First-principles data

## AuSbO₄ [P2/m]
the RPA on parting layers (on PBEsol's orbitals, with r2SCAN+rVV10's spacing and relaxation) results
RPA interlayer binding energy: 27.6 meV/Å²

## LiReO3 [Pccn]
r2SCAN results
ΔHf: -1.82 eV/atom

## Cs₂(N₃)Br [I4/mmm], (001) surface plane
r2SCAN+rVV10 results
surface energy: 0.35 J m-2

## V₄Au₂C₃ [P-3m1]
r2SCAN results
ρ: 10.25 g cm⁻³
signed distance to the hull of all other phases (positive above): 44 meV per atom
cohesive energy per atom: 5.84 eV/atom
density of states at the Fermi energy: 0.60 per eV per atom

## Mg₄Zn₂As₂Te₃ [I-4m2]
r2SCAN+rVV10 results
compression modulus: 47 GPa

## ordered Hf₀.₂₅Ti₀.₇₅Ru [Im-3m], (100) surface plane
r2SCAN results
surface energy: 2.83 J m-2

## NiSi₃ [P2₁/m], (113) surface plane, spin polarization neglected
r2SCAN+rVV10 results
work function Φ: 4.82 eV

## W₁₈C₁₉ [P-6]
r2SCAN results
compression modulus: 352 GPa